DFT results

We ran r2SCAN+rVV10 on C₂H₆ adsorbate on the clean (100) surface of copper (associative (non-dissociative) adsorption at 0.99 nm⁻²) and found that its shortest bond from adsorbate H to surface Cu is 2.31 Å, its largest change in C–H bond distance upon adsorption is 0.011 Å and its largest C-C bond length change, adsorbed minus free molecule is -0.004 Å. We ran r2SCAN on r2SCAN+rVV10 geometries on a C atom (in C5H8InO3; bonded to 3 H and C; one of 2 alike) of the adsorbed product of the step O-In(acac)2* + H2O → O-In(OH)(acac)* + Hacac (earlier: In(acac)3 binds at O-H and loses acac as Hacac) on amorphous InGaZnO4 with 6.9 OH per nm² (coverage 0.86 per nm²) (remark: one small patch, and a learned potential made the glass; the surface is metastable, as it has a lower form; the product may have lower forms) and found that its range (max − min) of C 1s shifts over like atoms in the initial-state approximation is 0.26 eV. We ran r2SCAN+rVV10 on Ga,Sc-codoped polar orthorhombic (Pca2_1) Hf₀.₅Zr₀.₅O₂ with Ga on 3.12% and Sc on 3.12% of the cation sites and compensating vacancies on 1.56% of the O sites (zero external stress, random alloy modelled by one Hf₁₅Zr₁₅GaScO₆₃ SQS) and found that its density (ρ) is 8.032 g/cc and its effective polar optical phonon frequency is 303 1/cm. We ran r2SCAN with half a core hole on an O atom (neighbours Zn at 2.00 Å (which has 4 O), Zn at 2.00 Å (3 O), Zn at 2.14 Å (4 O), In at 2.22 Å (6 O); 3.25 Å from the defect) at an O vacancy (charge 0; the missing O was bonded to 4 Zn; nearest metals Zn at 1.6 Å, Zn at 1.8 Å, Zn at 1.8 Å, Zn at 2.2 Å and Zn at 2.7 Å) in amorphous InZnO_x (In/Zn = 1/5) (broadened by 1 eV, energy scale aligned to the experimental peak of ZnO) (remark: such values missed their lab check; a learned potential made the glass; it may ionize in a larger cell) and found that its photon energy at which the O K-edge absorption cross section first reaches 0.25 Mb is 531.10 eV, its O K-edge XAS centroid (528–548 eV) is 538.48 eV, its location of the 1st of 3 maxima in the O K-edge absorption cross-section is 534.0 eV, its photon energy of O K-edge absorption peak 2 of 3 is 537.0 eV and its O K-edge XANES peak position (peak 3 of 3) is 543.4 eV. When a surface Al atom (bonded to 3 O, and to Cl of the adsorbate; 0.5 Å above the adsorbate-free surface's top heavy atom) beside reacted WOCl4 (split into Cl2OW (on Al and O) and 2 × Cl (on Al)) on bare α-Al2O3(0001) (coverage 0.73 per nm²) is calculated with HSE06 ΔSCF on r2SCAN+rVV10 geometries (remark: its lab check passed, but had no case like this; its calibration, in a metal, may not carry over; other products may be lower), the Al 2p3/2 binding energy (referenced to the vacuum level of the adsorbate-free surface, calibrated to one measured line) is 77.96 eV. We ran HSE06 on r2SCAN geometries on an O atom (bonded to 1 Ga and 2 Zn; 2.64 Å from the defect) at an O vacancy holding one H (charge -1; as H on metal; the missing O was bonded to 2 In, 1 Ga and 1 Zn; nearest metals Ga at 1.6 Å, In at 2.1 Å, In at 2.2 Å, Zn at 2.9 Å and Zn at 3.0 Å) in amorphous indium gallium zinc oxide with an atomic ratio of In:Ga:Zn = 3:2:1 (remark: such values missed their lab check; a learned potential made the glass; it may ionize in a larger cell; metals trap two of the electrons, and in HSE06 such forms are almost never as stable as charge +1) and found that its ¹⁷O C_Q is 5.48 MHz. We ran HSE06 on r2SCAN geometries on a Ga atom (with a share of the trapped electrons; neighbours O at 1.87, 1.91 and 1.96 Å; nearest metal Ga at 2.66 Å; 1.73 Å from the defect) at an O vacancy (charge 0; the missing O was bonded to 1 In and 2 Ga; nearest metals Ga at 1.5 Å, Ga at 1.7 Å, In at 2.2 Å, Ga at 3.5 Å and Ga at 3.6 Å) in amorphous InGaO_x (In/Ga = 1/5) (remark: such values missed their lab check; a learned potential made the glass) and found that its ⁷¹Ga C_Q is 20.7 MHz and its electric field gradient asymmetry parameter is 0.44. We ran DFT-PBEsol on Pd diffusion along the coincidence interface of Ir(111) with Ti-terminated TiN(111) (matched at 16:13 surface cells, rotated by 13.9°, TiN strained by 0.8% and 0.8%) (remark: the same calculation in r2SCAN missed its lab check; an idealized interface; metastable, as the host can rebuild around the defect) and found that its activation energy for migration of the Pd–vacancy pair on Ir sites along [1̄01] is 2.46 eV and its activation energy for migration of the Pd–vacancy pair on Ir sites along [12̄1] is 2.46 eV. When the etch step (*Si)2(*SiF)SiF + HF(g) → (*Si)2SiF2 + *SiHF (HF breaking the Si-Si dimer bond) on (2×1) Si(100) with F on every dimer atom, one each (1.18 nm² surface cell) is calculated with RPBE//r2SCAN+rVV10 (remark: not checked against measurements), the pre-reaction adsorption energy, negative for a bound state is 0.00 eV. We ran r2SCAN + harmonic transition-state theory on diffusion of interstitial Ar in OsAl (Pm3̄m) (in a 1 bar argon atmosphere, treated as a dilute solid solution with no compound phases) (remark: not checked against measurements; the small cell strains the interstitial, raising its energy; the small cell strains the saddle, raising its energy) and found that its log10 P (permeability in atoms/m/s, T = 100 °C) is -160.6, its log10 P (permeability in atoms/m/s, T = 400 °C) is -82.2 and its log10 P (permeability in atoms/m/s, T = 800 °C) is -45.7. When a Cl-on-Te substitution (Cl_Te) in zinc-blende cadmium telluride (F4̄3m) (at the chemical-potential limit giving the lowest formation energy, Δμ(Cl) = -2.14 eV, Δμ(Te) = -1.03 eV (elemental references)) is calculated with r2SCAN+rVV10 with HSE06 band edges + a hydrogenic model with r2SCAN's band mass (remark: not checked against measurements), the E_form at the VBM (q = 0) is 1.22 eV. We ran DFT-r2SCAN on an O atom (bonded to 3 In at 2.02 to 2.12 Å) in amorphous InZnO_x (In/Zn = 2/1) (defect-free, melt-quenched sample 5) (remark: such values missed their lab check; a learned potential made the glass) and found that its ¹⁷O C_Q is 4.67 MHz and its electric field gradient asymmetry parameter is 0.73.